Hf2ZrTiS8 [P2/m] by PBE+D3(BJ) => a-axis lattice constant 6.162 Å, unit cell dimension b 3.558 Å, c-axis length 11.37 Å, crystallographic density Dx 5.013 g cm⁻³, average nearest-neighbor distance ⟨dNN⟩ 2.498 Å, angle between the a and c axes of the conventional cell 90.06 degrees
HfSi2(100) surface [Fddd], slab thickness = 6.3 Å by PBE => E_vac − EF 3.83 eV [experiment: HfSi2 (Cmcm): work function = 4.51 eV (298 K)]
RuCo2(0001) surface [P-3m1], slab thickness = 12.5 Å by PBE => surface energy 2.32 J/m^2
CdHgSTe [P3m1], (11-20) surface, 6.7 Å film by PBE => average nearest-neighbor distance ⟨dNN⟩ 2.583 Å, geometric slab thickness excluding atomic radii 5.055 Å, minimum atomic pair distance r_min 2.483 Å
ThRh2Si2 [I4/mmm], Ga-on-Si substitution, 1/10 substitution by PBEsol => D(E) averaged from about 0.4 eV below to about 0.4 eV above EF 0.534 states/eV per atom
Co3Ni2Si10 [C2/m] by r2SCAN => mean atomic volume 12.6 Å^3/atom
bcc Fe(001) surface [Im-3m], slab thickness = 4.2 Å by PW91 => magnetic moment 2.78 μ_B/atom
KAu4Sn2 [I4/mcm] by PBE => a-axis lattice constant 9.071 Å, c-axis length 8.375 Å, crystallographic density Dx 10.26 g cm⁻³, average nearest-neighbor distance ⟨dNN⟩ 2.890 Å, mean Sn–neighbor distance (8 nearest neighbors) 2.949 Å
ThB6 [Pm-3m], La substituting for Th, 1 in 4 by PBEsol (remark: doubtful) => substitutional energy -0.52 eV
InH2F [P4/mmm], O-on-F substitution, 1/8 substitution by r2SCAN => D(E) averaged from about 0.4 eV below to about 0.4 eV above EF 0.116 states/eV per atom
GaAl4As5 [Imm2] by MACE-MPA-0 (machine-learned potential) => bulk elastic modulus 81 GPa
Mn2SiGe(100) surface [P21], slab thickness = 13.8 Å by LDA => E_vac − EF 4.58 eV
bcc K(110) surface, slab thickness = 7.5 Å by PBE => E_vac − EF 2.41 eV [experiment: work function = 2.39 eV (single crystal, (110) face)]
CsIO3 [R3m], neutral I self-interstitial, supercell size: 35 atoms by HSE06 => calculated E_LUMO − E_HOMO 2.155 eV, net spin magnetisation per cell 1 μB, maximum local spin moment 0.354 μB
GeBiSbSe4 [R3m] by rev-vdW-DF2 => calculated largest energy gap near the Fermi level 0.317 eV, calculated E_LUMO − E_HOMO 0.317 eV
NiSb2 [Pnnm], neutral Sb vacancy, 24-atom cell by r2SCAN => D(E) averaged from about 0.4 eV below to about 0.4 eV above EF 0.445 states/eV per atom